## (111) surface of iridium with 25% of its fcc hollows occupied by oxygen in a 2×2 superstructure, N atom (in C10H28N5Ta; bonded to H, 2 C and Ta) of reacted Ta(NMe2)5 (split into C10H28N5Ta (on Ir and O) and 2 × H (on Ir)), coverage = 0.98/nm2
PBEsol ΔSCF on r2SCAN+rVV10 geometries results
remark: not checked against measurements; other products may be lower
N 1s CLS vs. the average over distinct N sites bonded to 2 C and Ta in gaseous pentakis(dimethylamido)tantalum(V), aligned to the vacuum level by adding the adsorbate-free slab's work function: 2.17 eV

## clean TiN(100), N atom (bonded to H and 2 C, and to Ti of the surface) of intact adsorbed HNMe2, coverage = 0.86/nm2
r2SCAN ΔSCF on r2SCAN+rVV10 geometries results
remark: not checked against measurements; the hole is probably overscreened in this small cell
core-level N 1s binding-energy shift (relative to N bonded to H and 2 C in gaseous HNMe2, after adding the adsorbate-free surface's work function): -1.04 eV
final-state (screening) part of the N 1s shift (relative to N bonded to H and 2 C in gaseous HNMe2, after adding the adsorbate-free surface's work function): -2.63 eV

## 0.25 ML O(hcp)/Ru(0001)-(2×2), N atom (bonded to 2 C and Si; one of 2 alike) of intact adsorbed SiMe2(NMe2)2, coverage = 0.99/nm2
RPBE ΔSCF on r2SCAN+rVV10 geometries results
remark: not checked against measurements
N 1s core-level shift (CLS) referenced to N with 2 C and one Si as neighbors in the free SiMe2(NMe2)2 molecule, with the adsorbate-free substrate's work function added: -0.13 eV

## pristine Rh(111), N atom (bonded to 2 C and Zr, and to Rh of the surface; one of 3 alike) of intact adsorbed ZrCp(NMe2)3, coverage = 1.01/nm2
RPBE ΔSCF on r2SCAN+rVV10 geometries results
remark: not checked against measurements
ΔBE(N 1s) vs. N bonded to 2 C and Zr in CpZr(NMe2)3(g), after adding the work function Φ of the adsorbate-free surface: 0.83 eV

## amorphous SiO2 with 4.1 OH groups/nm², N atom (in C12H34N4Zr; bonded to H, 2 C and Zr) of reacted Zr(NEtMe)4 (turned into C12H34N4Zr (with H2 from the slab, on O)), coverage = 0.69/nm2
r2SCAN ΔSCF on r2SCAN+rVV10 geometries results
remark: not checked against measurements; one small patch, and a learned potential made the glass; the surface is metastable, as it has a lower form; other products may be lower
N 1s photoemission binding-energy shift ΔEb from the N site bonded to 2 C and Zr in an isolated TEMAZr molecule: 3.38 eV
initial-state part of the N 1s shift (relative to N bonded to 2 C and Zr in gaseous Zr(NEtMe)4): 3.20 eV
final-state (screening) part of the N 1s shift (relative to N bonded to 2 C and Zr in gaseous Zr(NEtMe)4): 0.18 eV

## β-Si3N4(0001) (6.0 NH2/nm², 6.0 NH/nm²), N atom (in Cl2H3HfN2; bonded to 2 H, N and Hf) of the adsorbed product of the step N-HfCl3* + N2H4 → N-HfCl2(NHNH2)* + HCl (earlier: HfCl4 binds at N-H and loses Cl as HCl), coverage = 0.67/nm2
HSE06 ΔSCF on r2SCAN+rVV10 geometries results
remark: not checked against measurements; the product may have lower forms
N 1s binding energy shift relative to N bonded to 2 H and N in gas-phase N2H4: -1.79 eV

## alpha-Al2O3, N–vacancy complex (N_O–V_O), charge +3, atom: N with 1 O at 1.56 Å and 2 Al at 1.80 Å, part of the defect
PBEsol ΔSCF on r2SCAN geometries results
remark: such values missed their lab check
N 1s core-level shift with respect to N_O in the -1 charge state: 5.00 eV

## GaN, Y substituting for Ga (Y_Ga), charge 0, atom: N with 3 Ga at 1.91 to 1.92 Å and 1 Y at 2.18 Å, 2.2 Å from the defect
HSE06 ΔSCF on r2SCAN geometries results
remark: such values missed their lab check
N 1s core-level shift (CLS) referenced to the ideal bulk crystal: -0.57 eV

## cubic Y2O3 (space group Ia-3, No. 206), N–vacancy complex (N_O–V_O), charge +1, atom: N with 4 Y at 2.17 to 2.47 Å, part of the defect
r2SCAN ΔSCF results
remark: such values missed their lab check
N 1s core-level shift with respect to N_O in the -1 charge state: 0.88 eV
N 1s initial-state CLS vs. N_O (q = -1): 1.08 eV
N 1s XPS shift due to final-state effects (referenced to nitrogen substituting for oxygen in the -1 charge state): -0.20 eV

## anatase TiO2, N–N complex (N_O–N_O), charge +2, atom: N with 1 N at 1.24 Å and 3 Ti at 1.99 to 2.73 Å, part of the defect
PBEsol ΔSCF on r2SCAN geometries results
remark: such values missed their lab check
N 1s core-level shift with respect to N_O in the -1 charge state: 3.98 eV

## bare Si(100) in the p(2×2) buckled-dimer reconstruction, N atom (in C2H6N; bonded to 2 C, and to Si of the surface) of reacted SiH(NMe2)3 (split into C4H13N2Si (on Si) and C2H6N (on Si)), coverage = 0.85/nm2
HSE06 ΔSCF on r2SCAN+rVV10 geometries results
remark: not checked against measurements; other products may be lower
ΔBE(N 1s) vs. N bonded to 2 C and Si in SiH(NMe2)3(g): -0.45 eV

## amorphous InGaZnO4 with 6.9 OH groups/nm², N atom (bonded to 2 C and Zr; accepting an H bond from O; one of 3 alike) of intact adsorbed Zr(NMe2)4, coverage = 0.86/nm2
HSE06 ΔSCF on r2SCAN+rVV10 geometries results
remark: not checked against measurements; one small patch, and a learned potential made the glass; the surface is metastable, as it has a lower form; at best metastable, as a reacted form is lower
N 1s binding energy shift with respect to N bound to 2 C and one Zr in gas-phase TDMAZr: -0.15 eV

## wurtzite AlN (space group P63mc), As on Al's site, charge -2, atom: N with 3 Al at 1.84 to 1.88 Å and 1 As at 2.02 Å, 2.0 Å from the defect
PBEsol ΔSCF on r2SCAN geometries results
remark: such values missed their lab check
N 1s core-level shift (CLS) referenced to the ideal bulk crystal: -1.17 eV

## pristine (-111) facet of m-HfO2, N atom (in C6H18HfN3; bonded to 2 C and Hf) of the adsorbed product of the step Hf(NMe2)4 → Hf(NMe2)3* + NMe2*, coverage = 0.76/nm2
PBEsol ΔSCF on r2SCAN+rVV10 geometries results
remark: not checked against measurements; the product may have lower forms
N 1s binding energy minus that of N bonded to 2 C and one Hf in Hf(NMe2)4 gas: 0.02 eV

## bare NiAl(110), N atom (bonded to 3 C and Al) of intact adsorbed AlH3(NMe3), coverage 1.08 per nm²
RPBE ΔSCF on r2SCAN+rVV10 geometries results
remark: not checked against measurements; the hole is probably overscreened in this small cell
core-level N 1s binding-energy shift (relative to N bonded to 3 C and Al in gaseous AlH3(NMe3), after adding the adsorbate-free surface's work function): -0.39 eV

## Si(001) with an overlayer of Si3N4, N atom (bonded to 3 Si at 1.74 to 1.76 Å; 5.9 Å from the defect's centre; 0.8 Å into the amorphous Si3N4 from the interface) at a Si vacancy with added 2 H (charge 0; 4.3 Å into the Si from the interface) in a stack
r2SCAN ΔSCF on HSE06 geometries results
remark: atoms' shifts narrowly missed their lab check; one small model of the interface
EB − ⟨EB⟩ for N 1s (average taken inside the amorphous Si3N4 without the defect): -0.24 eV

## Si2N2O (space group Cmc2_1, No. 36), C–vacancy complex (C_N–V_O), charge +1, atom: N with 3 Si at 1.65 to 1.77 Å, 2.7 Å from the defect
HSE06 ΔSCF on r2SCAN geometries results
remark: such values missed their lab check
N 1s core-level shift (CLS) referenced to the ideal bulk crystal: 1.58 eV

## amorphous Al2O3 film on amorphous Si3N4, N atom (bonded to 4 Si at 1.82 to 1.94 Å; 4.4 Å into the amorphous Si3N4 from the interface) in a stack
HSE06 ΔSCF results
remark: atoms' shifts narrowly missed their lab check; one small model of the interface
N 1s chemical shift from the average binding energy in the bulk-like region of the amorphous Si3N4: 0.79 eV

## pristine Mo(110), N atom (in C6H18N3Ti; bonded to 2 C and Ti, and to Mo of the surface; one of 2 alike) of the adsorbed product of the step Ti(NMe2)4 → Ti(NMe2)3* + NMe2*, coverage = 0.89/nm2
PBEsol ΔSCF on r2SCAN+rVV10 geometries results
remark: not checked against measurements; the product may have lower forms
ΔEB(N 1s) vs. gas-phase Ti[N(CH3)2]4 (N bonded to 2 C and Ti) after adding Φ of the adsorbate-free surface to the Fermi-referenced EB: 0.44 eV

## GaN capped with Si3N4 on its polar surfaces, N atom (bonded to 1 H at 1.02 Å and 3 Ga at 1.92 to 1.94 Å; 0.9 Å into the GaN from the interface at the N face (000-1) of GaN) in a stack
PBEsol ΔSCF on HSE06 geometries results
remark: atoms' shifts narrowly missed their lab check; one small model of the interface
N 1s binding energy shift relative to the average inside the GaN layer: 0.74 eV
N 1s core-level shift in the initial-state approximation, referenced to the mean line inside the GaN: 0.24 eV
final-state part of the N 1s CLS (vs. GaN interior mean): 0.50 eV

## GaN capped with SiO2 on its polar surfaces, N atom (bonded to 4 Ga at 1.89 to 2.05 Å; 4.7 Å from the defect's centre; 1.2 Å into the GaN from the interface at the N face (000-1) of GaN) at an N vacancy (charge +3; 5.9 Å into the GaN from the interface at the N face (000-1) of GaN) in a stack
HSE06 ΔSCF results
remark: atoms' shifts narrowly missed their lab check; one small model of the interface; not converged with the cell's size
N 1s binding energy shift with respect to the same atom without the defect: 0.54 eV

## (0001) face of wurtzite-structure ZnO after hydroxylation, carrying 5.6 OH bridges per nm², N atom (in C6H18N3Sn; bonded to 2 C and Sn) of the adsorbed product of the step O-H* + Sn(NMe2)4 → O-Sn(NMe2)3* + HNMe2, coverage = 0.92/nm2
PBEsol ΔSCF on r2SCAN+rVV10 geometries results
remark: not checked against measurements; the slab has an unscreened polarization field; the product may have lower forms
N 1s XPS peak shift in binding energy, referenced to the N site bonded to 2 C and Sn in the gas-phase TDMASn precursor: -2.27 eV

## GaN(0001)–Al2SiO5 interface structure, N atom (bonded to 4 Ga at 1.93 to 1.95 Å; 1.6 Å into the GaN from the interface at the Ga face (0001) of GaN) in a stack
HSE06 ΔSCF results
remark: atoms' shifts narrowly missed their lab check; one small model of the interface
N 1s binding energy shift relative to the average inside the GaN layer: 0.12 eV

## pristine W(110), N atom (bonded to 2 C and Hf, and to W of the surface; one of 3 alike) of intact adsorbed Hf(NMe2)4, coverage = 0.88/nm2
RPBE ΔSCF on r2SCAN+rVV10 geometries results
remark: not checked against measurements; at best metastable, as a reacted form is lower
work-function-corrected N 1s BE shift (adsorbate-free surface Φ added) relative to N bonded to 2 C and Hf in gas-phase TDMAHf: 0.52 eV

## bixbyite In2O3, N–Si complex (N_O–Si_In), charge 0, on the In site with 6 O at 2.13 to 2.23 Å, atom: N with 1 Si at 1.72 Å and 3 In at 2.20 to 2.22 Å, part of the defect
r2SCAN ΔSCF results
remark: such values missed their lab check
N 1s core-level shift with respect to N_O in the -1 charge state: 0.75 eV
N 1s initial-state CLS vs. N_O (q = -1): 0.38 eV
N 1s XPS shift due to final-state effects (referenced to nitrogen substituting for oxygen in the -1 charge state): 0.37 eV

## pseudomorphic Al0.25Ga0.75N/GaN(0001), N atom (bonded to 1 Al at 1.89 Å and 3 Ga at 1.95 Å; 5.1 Å from the defect's centre; 4.2 Å into the Al0.25Ga0.75N from the interface at the N face (000-1) of GaN) at an N vacancy (charge 0; spin moment 1 μB; 0.9 Å into the GaN from the interface at the N face (000-1) of GaN) in a stack
HSE06 ΔSCF results
remark: atoms' shifts narrowly missed their lab check; one small model of the interface; the alloy is an ordered stand-in; the mean of any spin-split line; includes this model's interface dipole
N 1s binding energy minus its average over interior sites of the GaN without the defect: -0.09 eV